First-principles data

[HSE06 on r2SCAN geometries] a-InGaZnO4 (low density, 4.75 g/cc), O atom (bonded to 1 In and 2 Ga; 3.08 Å from the defect) at an O vacancy (charge 0; the missing O was bonded to 1 Ga and 2 Zn; nearest metals Ga at 1.5 Å, Zn at 1.7 Å, Zn at 2.8 Å, In at 3.1 Å and Ga at 3.6 Å) (remark: such values missed their lab check; a learned potential made the glass; the sign means little, as η is near 1): quadrupole coupling C_Q of ¹⁷O = 3.82 MHz